DFT results

compound & space group & method & result \\
\hline
CaIn6Te10 & C2 & r²SCAN + spin-orbit coupling & valence spin splitting 0.00 meV; valence spin splitting coefficient α 0.24 eV Å; conduction spin splitting 71 meV \\
C$_{14}$H$_4$N$_2$O$_8$Pb$_2$ & C2/c, No. 15 & r²SCAN + spin-orbit coupling & valence spin splitting 0.00 meV; valence spin splitting coefficient α 0.00 eV Å; conduction spin splitting 0.00 meV; conduction spin splitting coefficient α 0.00 eV Å \\
Cs3HSe2O8 & C2/m & r²SCAN + spin-orbit coupling & valence spin splitting 0.00 meV; valence spin splitting coefficient α 0.00 eV Å; conduction spin splitting 0.00 meV; conduction spin splitting coefficient α 0.00 eV Å \\
NaPb2IO6 & P21/c & r²SCAN + spin-orbit coupling & valence spin splitting 0.00 meV; valence spin splitting coefficient α 0.00 eV Å; conduction spin splitting 0.00 meV; conduction spin splitting coefficient α 0.00 eV Å \\
C$_2$H$_{10}$N$_2$O$_{12}$S$_4$Zn$_3$ & C2/c, No. 15 & r²SCAN + spin-orbit coupling & valence spin splitting 0.00 meV; valence spin splitting coefficient α 0.00 eV Å; conduction spin splitting 0.00 meV; conduction spin splitting coefficient α 0.00 eV Å \\
Na$_2$Ag$_2$CdBr$_6$ & C2/m, No. 12 & r²SCAN + spin-orbit coupling & valence spin splitting 0.00 meV; valence spin splitting coefficient α 0.00 eV Å; conduction spin splitting 0.00 meV; conduction spin splitting coefficient α 0.00 eV Å \\
C6O3N6 & P63/m & r²SCAN + spin-orbit coupling & valence spin splitting 0.00 meV; valence spin splitting coefficient α 0.00 eV Å; conduction spin splitting 0.00 meV; conduction spin splitting coefficient α 0.00 eV Å \\
Fr$_3$(B$_{12}$H$_{12}$)Cl & R$\bar{3}$m, No. 166 & r²SCAN + spin-orbit coupling & valence spin splitting 0.00 meV; valence spin splitting coefficient α 0.00 eV Å; conduction spin splitting 0.00 meV; conduction spin splitting coefficient α 0.00 eV Å \\